FeCoNi2 [R-3m], -1.5% biaxial strain in the (0001) plane, other dimensions held | AM05 | magnetic moment: 1.3 Bohr magnetons per atom
ScMgGe [P63/mmc] | rSCAN | computed energy band gap: 0.0 eV
GeSi3O8 [Immm], -0.75% biaxial strain in the (001) plane | HSE06@PBE | computed energy band gap: 6.0 eV
Mg2HgTe3 [Imm2] | GGA-PBE | formation energy per atom: -0.6 eV per atom